Simulation summary

Task: estimate the HSE06 result for Ca4PdAg (P4/mmm, #123).
Answer: density of states N(E) averaged over approximately E_F ± 0.4 eV 0.441 states/eV per atom